Simulation summary

We ran DFT-r2SCAN on CsRa2Nb3O10 in P4/mmm and found that its hole mass (in the ab plane) is 1.8 m_e.
We ran DFT-r2SCAN on KThO(AsO₄) in C2/c and found that its hole mass (along c) is 0.40 m_e.
When Cd(H₂PO₄)₂·2H₂O in P2₁/c is calculated with r2SCAN+rVV10, the hole mass (along b) is 4.2 m_e and the hole mass (at 9° from c) is 6.6 m_e.
When LiBiB₂O₅ in C2/c is calculated with DFT-r2SCAN, the hole mass (at 6° from [101]) is 2.0 m_e, the hole mass (along b) is 4.8 m_e and the hole mass (at 4° from [10−1]) is 5.6 m_e.
When Ag₂AuNpCl₈ in P1̄ is calculated with r2SCAN+rVV10, the hole mass (at 6° from [01−1]) is 5.0 m_e and the hole mass (at 25° from [1−10]) is 18 m_e.
We ran DFT-r2SCAN on AgMnSe₂ in Pm and found that its hole mass (at 12° from [10−1]) is 0.35 m_e, its hole mass (at 2° from [101]) is 0.66 m_e and its hole mass (along b) is 0.81 m_e.
When Ce₅C₂Br₉ in Pnma is calculated with r2SCAN+U, the hole mass (along a) is 4.1 m_e, the hole mass (along c) is 5.0 m_e and the hole mass (along b) is 8.4 m_e.
When NaTaS₃ in C2/c is calculated with DFT-r2SCAN, the hole mass (along b) is 0.62 m_e, the hole mass (along c) is 1.1 m_e and the hole mass (normal to the bc plane) is 21 m_e.